Computed values

We ran DFT (r2SCAN) on In3Na3TeS8 (R-3m) and found that its average Bader charge of Na is 0.87 e, its average Bader charge of In is 1.46 e, its average Bader charge of Te is 1.26 e and its average Bader charge of S is -1.03 e.

We ran r2SCAN+U on VSrBaF6 (P-31c) and found that its me* in the ab plane is 0.57 m0 and its effective electron mass in the c direction is 0.54 m0.